Calculated properties

formula & space group & theory & formation enthalpy [eV per atom] \\
\hline
layered perovskite Sr2MoO4 & I4/mmm & GGA-PBEsol & -2.60 \\